DFT results

gas-phase reaction Pt(MeCp)(CH3)3 → Pt(MeCp)(CH3)2 + CH3 by a collision-limit estimate on CCSD(T)//PBE0-D3(BJ) with Lindemann falloff (remark: not checked against measurements) → log10 of the upper limit to the rate constant in s⁻¹ at 300 °C in 100 Pa of N$_{2}$ -1.7
gas-phase reaction SiCl3OH → SiCl3O + H by a collision-limit estimate on CCSD(T)//PBE0-D3(BJ) with Lindemann falloff (remark: not checked against measurements) → log10 of the upper limit to the rate constant in s⁻¹ at 300 °C in 100 Pa of N$_{2}$ -30.5
gas-phase reaction CH2C(NH2)NH2 → CH2CNH2 + NH2 by a collision-limit estimate on PBE0-D3(BJ) with Lindemann falloff (remark: not checked against measurements) → log10 of the upper limit to the rate constant in s⁻¹ at 300 °C in 100 Pa of N$_{2}$ -18.6
the gas-phase reaction ZnCl2 → ZnCl + Cl by a collision-limit estimate on r²SCAN-D4//PBE0-D3(BJ) with Lindemann falloff (remark: not checked against measurements) → log10 of the upper limit to the rate constant in s⁻¹ at 300 °C in 100 Pa of N$_{2}$ -27.3
gas-phase reaction Mo((CH3)3CN)2Cl2 → Mo((CH3)3CN)Cl2 + (CH3)3CN by a collision-limit estimate on ωB97M-V//PBE0-D3(BJ) with Lindemann falloff (remark: not checked against measurements; unsure, as CCSD(T) disagrees; a species has a lower, rearranged form) → log10 of the upper limit to the rate constant in s⁻¹ at 300 °C in 100 Pa of N$_{2}$ -15.4
gas-phase reaction SiBr3Cl → SiBr3 + Cl by a collision-limit estimate on ωB97M-V//PBE0-D3(BJ) with Lindemann falloff (remark: not checked against measurements) → log10 of the upper limit to the rate constant in s⁻¹ at 300 °C in 100 Pa of N$_{2}$ -23.6
gas-phase reaction Al(Me-amd)(CH3)2 → Al(CH3NC(CH3)NCH2)(CH3)2 + H, Me-amd: N,N'-dimethylacetamidinate by a collision-limit estimate on ωB97M(2)//PBE0-D3(BJ) with Lindemann falloff (remark: not checked against measurements) → log10 of the upper limit to the rate constant in s⁻¹ at 300 °C in 100 Pa of N$_{2}$ -17.1
the gas-phase reaction cyclo[C(CHCH2)CHCHCHCHCH] → cyclo[C(CCH2)CHCHCHCHCH] + H by a collision-limit estimate on PBE0-D3(BJ) with Lindemann falloff (remark: not checked against measurements) → log10 of the upper limit to the rate constant in s⁻¹ at 300 °C in 100 Pa of N$_{2}$ -20.5
gas-phase reaction Al(EtCp)Cl2 → Al(cyclo[C(CH2)CHCHCHCH])Cl2 + CH3 by a collision-limit estimate on r²SCAN-D4//PBE0-D3(BJ) with Lindemann falloff (remark: not checked against measurements) → log10 of the upper limit to the rate constant in s⁻¹ at 300 °C in 100 Pa of N$_{2}$ -7.8
gas-phase reaction SiF(CH3)3 → SiF(CH2)(CH3)2 + H by a collision-limit estimate on CCSD(T)//PBE0-D3(BJ) with Lindemann falloff (remark: not checked against measurements) → log10 of the upper limit to the rate constant in s⁻¹ at 300 °C in 100 Pa of N$_{2}$ -21.0
gas-phase reaction Al(CH3CH(CH2)CH3)2(MeCp) → Al(CH3CH(CH2)CH3)(MeCp)(CH3) + CH3CHCH2 by transition-state theory on ωB97M(2)//PBE0-D3(BJ) with Lindemann falloff (remark: the same calculation in ωB97M-V missed its lab check on main-group rates; a bond opens before this saddle, over an unknown barrier) → log10 of the upper limit to the rate constant in s⁻¹ at 300 °C in 100 Pa of N$_{2}$ -4.0
gas-phase reaction CHCCHCCF2 → CHCCHCCF + F by a collision-limit estimate on ωB97M(2)//PBE0-D3(BJ) with Lindemann falloff (remark: not checked against measurements) → log10 of the upper limit to the rate constant in s⁻¹ at 300 °C in 100 Pa of N$_{2}$ -23.3
gas-phase reaction N(CH3)3 → CH3N(CH2)CH3 + H by a collision-limit estimate on r²SCAN-D4//PBE0-D3(BJ) with Lindemann falloff (remark: not checked against measurements) → log10 of the upper limit to the rate constant in s⁻¹ at 300 °C in 100 Pa of N$_{2}$ -15.7
gas-phase reaction Al(CH3)Br2 → AlBr2 + CH3 by a collision-limit estimate on PBE0-D3(BJ) with Lindemann falloff (remark: not checked against measurements) → log10 of the upper limit to the rate constant in s⁻¹ at 300 °C in 100 Pa of N$_{2}$ -12.5
gas-phase reaction cyclo[CH(CH2CH3)CH2CH2CH2CH2CH2] → cyclo[CH(CH2)CH2CH2CH2CH2CH2] + CH3 by a collision-limit estimate on PBE0-D3(BJ) with Lindemann falloff (remark: not checked against measurements) → log10 of the upper limit to the rate constant in s⁻¹ at 300 °C in 100 Pa of N$_{2}$ -13.9
gas-phase reaction WF4 → WF3 + F by a collision-limit estimate on CCSD(T)//PBE0-D3(BJ) with Lindemann falloff (remark: not checked against measurements; the products need a change of spin) → log10 of the upper limit to the rate constant in s⁻¹ at 300 °C in 100 Pa of N$_{2}$ -30.7
gas-phase reaction ZrI3 → ZrI2 + I by a collision-limit estimate on ωB97M-V//PBE0-D3(BJ) with Lindemann falloff (remark: not checked against measurements; a ground state's spin is unsure) → log10 of the upper limit to the rate constant in s⁻¹ at 300 °C in 100 Pa of N$_{2}$ -17.7
gas-phase reaction Al(C2H5)2Cp → Al(C2H5)(CH2)Cp + CH3 by a collision-limit estimate on ωB97M(2)//PBE0-D3(BJ) with Lindemann falloff (remark: not checked against measurements) → log10 of the upper limit to the rate constant in s⁻¹ at 300 °C in 100 Pa of N$_{2}$ -12.8
gas-phase reaction Rh(EtCp)(chd) → Rh(cyclo[CH2CHCHCHCHCH]) + cyclo[C(CH2CH3)CHCH2CHCH], chd: 1,3-cyclohexadiene by transition-state theory on CCSD(T)//PBE0-D3(BJ) with Lindemann falloff (remark: the same calculation in ωB97M-V missed its lab check on main-group rates; the saddle lies below the separated products; a ground state's spin is unsure; a bond opens before this saddle, over an unknown barrier) → log10 of the upper limit to the rate constant in s⁻¹ at 300 °C in 100 Pa of N$_{2}$ -14.4
gas-phase reaction CH3CH(CH3)OH → CH3CHOH + CH3 by a collision-limit estimate on ωB97M-V//PBE0-D3(BJ) with Lindemann falloff (remark: not checked against measurements) → log10 of the upper limit to the rate constant in s⁻¹ at 300 °C in 100 Pa of N$_{2}$ -13.8
the gas-phase reaction AlH(CH3)F → Al(CH3)F + H by a collision-limit estimate on PBE0-D3(BJ) with Lindemann falloff (remark: not checked against measurements) → log10 of the upper limit to the rate constant in s⁻¹ at 300 °C in 100 Pa of N$_{2}$ -14.1
gas-phase reaction CoI2 → CoI + I by a collision-limit estimate on ωB97M-V//PBE0-D3(BJ) with Lindemann falloff (remark: not checked against measurements; unsure, as CCSD(T) disagrees; spin-orbit coupling is treated only roughly) → log10 of the upper limit to the rate constant in s⁻¹ at 300 °C in 100 Pa of N$_{2}$ -12.9
gas-phase reaction SiBr3N(CH3)2 → SiBr3NCH3 + CH3 by a collision-limit estimate on ωB97M-V//PBE0-D3(BJ) with Lindemann falloff (remark: not checked against measurements) → log10 of the upper limit to the rate constant in s⁻¹ at 300 °C in 100 Pa of N$_{2}$ -13.5
gas-phase reaction Co(CO)4 → Co(CO)3 + CO by a collision-limit estimate on ωB97M-V//PBE0-D3(BJ) with Lindemann falloff (remark: not checked against measurements; unsure, as CCSD(T) disagrees) → log10 of the upper limit to the rate constant in s⁻¹ at 300 °C in 100 Pa of N$_{2}$ 5.0